OH-terminated α-cristobalite SiO2(101) (single silanols, 4.9 OH/nm²), reaction O-H* + MoCl5 → O-MoCl4* + HCl, supercell area 1.63 nm², p_gas = 10 Pa by transition-state theory on optB88-vdW//r2SCAN+rVV10 (remark: r2SCAN+rVV10 missed its lab check on sticking probabilities; a lower path may exist; a proton moves first, over the path's highest saddle; includes a surface proton's move) → log10(r_net / s⁻¹) per site at 150 °C, competing reactions neglected 3.6, log10(r_net / s⁻¹) per site at 250 °C, competing reactions neglected 2.5, log10(r_net / s⁻¹) per site at 350 °C, competing reactions neglected 1.8, log10(r_net / s⁻¹) per site at 450 °C, competing reactions neglected 1.3
bare tungsten(110), reaction SiH2(NEt2)2 → SiH2(NEt2)* + NEt2* (SiH2(NEt2)2 = bis(diethylamino)silane) at a full inhibitor layer of butanethiol (bound by BuSH → C4H9S* + ½ H2; 6.1 per nm²), less one molecule per cell,, supercell area 1.48 nm², p_gas = 10 Pa by transition-state theory on optB88-vdW//r2SCAN+rVV10 (remark: not checked against measurements; from a constrained structure, not a true saddle; the final products' energy is unknown; the inhibitors move aside, over an unknown barrier; the reference layer relaxed to a lower form; the top may be a constrained point on the way into the layer; with estimated vibrations) → log10(r_net / s⁻¹) per site at 150 °C, competing reactions neglected -35.7, log10(r_net / s⁻¹) per site at 250 °C, competing reactions neglected -29.6, log10(r_net / s⁻¹) per site at 350 °C, competing reactions neglected -25.3
bare (100) face of TiN, reaction Mo(CO)6 → Mo(CO)5* + CO* at a full inhibitor layer of thiophene (bound by thiophene → C4H3S* + ½ H2; 3.9 per nm²), less one molecule per cell,, supercell area 1.78 nm², p_gas = 10 Pa by transition-state theory on optB88-vdW//r2SCAN+rVV10 (remark: not checked against measurements; other bonds change too; the inhibitors move aside, over an unknown barrier; the product can fall back, so it assumes a further step that takes 1 s; with estimated vibrations) → log10(r_net / s⁻¹) per site at 150 °C, competing reactions neglected -3.9, log10(r_net / s⁻¹) per site at 250 °C, competing reactions neglected -6.1, log10(r_net / s⁻¹) per site at 350 °C, competing reactions neglected -7.7
rutile SnO2(110) terminated by 4.7 terminal and 4.7 bridging OH groups per nm², reaction O-H* + HfCl4 → O-HfCl3* + HCl at a full inhibitor layer of (dimethylamino)trimethylsilane (bound by SiMe3(NMe2) + H* → SiC3H9* + C2H7N; 2.3 per nm²), supercell area 1.29 nm², p_gas = 10 Pa by transition-state theory on optB88-vdW//r2SCAN+rVV10 (remark: not checked against measurements; from a constrained structure, not a true saddle; sensitive to the slab's thickness; with estimated vibrations) → log10(r_net / s⁻¹) per site at 150 °C, competing reactions neglected -18.6, log10(r_net / s⁻¹) per site at 250 °C, competing reactions neglected -15.2, log10(r_net / s⁻¹) per site at 350 °C, competing reactions neglected -12.9
a-HfO2 with a surface OH coverage of 6.7 per nm², reaction [C3H3N2]H* + HfCl4 → [C3H3N2]HfCl3* + HCl at a full inhibitor layer of imidazole (bound by imidazole + OH* → C3H3N2* + H2O; 3.3 per nm²), supercell area 1.19 nm², p_gas = 10 Pa by transition-state theory on r2SCAN+rVV10 (remark: not checked against measurements; an unconfirmed saddle; one patch of a glass that a learned potential made; with estimated vibrations) → log10(r_net / s⁻¹) per site at 150 °C, competing reactions neglected -11.7, log10(r_net / s⁻¹) per site at 250 °C, competing reactions neglected -7.0, log10(r_net / s⁻¹) per site at 350 °C, competing reactions neglected -3.8
bare copper(111), reaction [C4H9S]* + AlH3(NMe3) → [C4H9S]AlH3* + NMe3 (AlH3(NMe3) = trihydrido(trimethylamine)aluminium) at a full inhibitor layer of butanethiol (bound by BuSH → C4H9S* + ½ H2; 6.1 per nm²), supercell area 1.48 nm², p_gas = 10 Pa by transition-state theory on optB88-vdW//r2SCAN+rVV10 (remark: not checked against measurements; a higher saddle may lie on the way; with estimated vibrations) → log10(r_net / s⁻¹) per site at 150 °C, competing reactions neglected -25.8, log10(r_net / s⁻¹) per site at 250 °C, competing reactions neglected -20.9, log10(r_net / s⁻¹) per site at 350 °C, competing reactions neglected -17.5
bare ruthenium(0001), reaction RuO4 → RuO3* + O* at a full inhibitor layer of octylphosphonic acid (bound by OctPO3H2 → PC8H18O3* + ½ H2; 5.7 per nm²), supercell area 1.57 nm², p_gas = 10 Pa by transition-state theory on optB88-vdW//r2SCAN+rVV10 (remark: not checked against measurements; from a constrained structure, not a true saddle; its electronic state is in doubt; the final products' energy is unknown; the top may be a constrained point on the way into the layer; with estimated vibrations) → log10(r_net / s⁻¹) per site at 150 °C, competing reactions neglected -25.9, log10(r_net / s⁻¹) per site at 250 °C, competing reactions neglected -20.8, log10(r_net / s⁻¹) per site at 350 °C, competing reactions neglected -17.3
β-Si3N4(0001) terminated with 6.0 Cl/nm² and 6.0 NH/nm², reaction MoF6 → MoF5(Cl)* + F* (in which the surface's Si-Cl bond parts, with what it took from the surface in brackets), supercell area 1.50 nm², p_gas = 10 Pa by transition-state theory on HSE06-D3(BJ)//r2SCAN+rVV10 (remark: r2SCAN+rVV10 missed its lab check on sticking probabilities; a product has no bond to the surface, and might desorb) → log10(r_net / s⁻¹) per site at 150 °C, competing reactions neglected -20.3, log10(r_net / s⁻¹) per site at 250 °C, competing reactions neglected -16.5, log10(r_net / s⁻¹) per site at 350 °C, competing reactions neglected -13.9, log10(r_net / s⁻¹) per site at 450 °C, competing reactions neglected -12.0